{"compound": "InGaZnO4 quenched into the amorphous state at 3 K ps⁻¹", "system": "O atom (bonded to 2 In and 2 Ga at 1.85 to 2.39 Å), pristine structure from quench run 3", "method": "LAK on r2SCAN geometries", "remark": "such values missed their lab check; a learned potential made the glass; the sign means little, as η is near 1", "nuclear quadrupole coupling constant C_Q of ¹⁷O [MHz]": 3.06}